compound & symmetry & functional & energy separation between the two highest valence bands [eV] \\
\hline
spinel Y$_{2}$MgSe$_{4}$ & - & r2SCAN+rVV10 & 0.00 \\
Rb$_{3}$BiPa$_{2}$O$_{9}$ & P-3m1 & r2SCAN meta-GGA & 0.00 \\
CuAs$_{2}$ & P2$_{1}$/c & r2SCAN meta-GGA & 0.18 \\
VSbO4 & Pnna & r2SCAN meta-GGA & 0.02 \\
C$_{7}$H$_{12}$CuN$_{5}$S$_{3}$ & P2$_{1}$/m & r2SCAN+rVV10 & 0.00 \\
NaErMgCl$_{6}$ & P-31c & r2SCAN+rVV10 & 0.01 \\
CsYCd$_{2}$Br$_{8}$ & C2/m & r2SCAN+rVV10 & 0.19 \\
Cs$_{6}$BaF$_{8}$ & Fm-3m & r2SCAN meta-GGA & 0.00 \\
Ag$_{2}$Mo$_{2}$O$_{7}$ & C2/m & r2SCAN meta-GGA & 0.03 \\
Fr$_{2}$KLuCl$_{6}$ & Fm-3m & r2SCAN+rVV10 & 0.00 \\
Tl$_{2}$ZrI$_{4}$Br$_{2}$ & C2/m & r2SCAN+rVV10 & 0.10 \\
C$_{16}$H$_{10}$Cl$_{2}$N$_{2}$O$_{4}$ & P2$_{1}$/c & r2SCAN+rVV10 & 0.00 \\
Ca4Ta6O19 & I23 & r2SCAN meta-GGA & 0.02 \\
CH$_{7}$N$_{9}$ & P2$_{1}$/c & r2SCAN+rVV10 & 0.00 \\
Li2Hf(OH)6 & R-3 & r2SCAN+rVV10 & 0.00 \\
Cs$_{4}$AtCl$_{3}$ & Cmmm & r2SCAN+rVV10 & 0.17 \\
SrReO4Cl & C2/m & r2SCAN meta-GGA & 0.20 \\
Fr$_{2}$TlBiI$_{6}$ & Fm-3m & r2SCAN+rVV10 & 1.17 \\
PbPtBr$_{6}$ & C2/c & r2SCAN+rVV10 & 0.00 \\
LaZr$_{2}$F$_{11}$ & Ibam & r2SCAN meta-GGA & 0.00 \\
CdTe & P6$_{4}$22 & r2SCAN+rVV10 & 0.37 \\
Cs$_{2}$N$_{2}$Te & R-3m & r2SCAN+rVV10 & 0.00 \\
Cd5TeS4 & I-4m2 & r2SCAN+rVV10 & 0.00 \\
C$_{36}$H$_{12}$F$_{4}$N$_{4}$ & P-1 & r2SCAN+rVV10 & 0.03 \\
C$_{5}$H$_{9}$O$_{4}$PS & Pna2$_{1}$ & r2SCAN+rVV10 & 0.00 \\
C12H14N2O2S2 & P-1 & r2SCAN+rVV10 & 0.00 \\
Zn$_{3}$(PO$_{4}$)$_{2}$·H$_{2}$O & P2$_{1}$/c & r2SCAN meta-GGA & 0.00 \\
Cs2DyErSe4 & P-3m1 & r2SCAN+rVV10 & 0.00 \\
TbBO$_{3}$ & Ama2 & r2SCAN meta-GGA & 0.22 \\
GeSCl$_{2}$ & Pnna & r2SCAN+rVV10 & 0.00 \\
MgInBr$_{3}$ & Pnma & r2SCAN+rVV10 & 0.00 \\
Ag$_{7}$TaS$_{6}$ & Cm & r2SCAN meta-GGA & 0.25 \\